First-principles data

* Fe5Co4Pt2Ni3 (P4mm): DFT (PBE) heat of formation 0.0 eV atom⁻¹